Simulation summary

| formula | space group | case | theory | remark | Ea for diffusion at constant cv [eV] |
|---|---|---|---|---|---|
| Ni3Si | Pm-3m | V migration by the vacancy mechanism, on Ni's site, paired with a vacancy of Ni | RPBE on r2SCAN geometries | the same calculation in r2SCAN missed its lab check; an upper bound | 0.78 |
| CoSi2 | Fm-3m | Ca migration by the vacancy mechanism, on Si's site, paired with a vacancy of Si | optB86b-vdW on r2SCAN geometries | the same calculation in r2SCAN missed its lab check; an upper bound | 0.31 |
| cubic TiN | Fm-3m, No. 225 | rhodium diffusion via vacancies, N-site substitutional–vacancy pair, vacancy also on the N site | RPBE on r2SCAN geometries | the same calculation in r2SCAN missed its lab check | 2.94 |
| IrAl | Pm-3m | Cr migration by the vacancy mechanism, on Al's site, paired with a vacancy of Al | RPBE on r2SCAN geometries | the same calculation in r2SCAN missed its lab check | 3.20 |
| hexagonal Ti5Si3 | P6_3/mcm, No. 193 | iridium diffusion via vacancies, Ti-site substitutional–vacancy pair, vacancy also on the Ti site | r2SCAN meta-GGA | this method missed its lab check | 2.71 |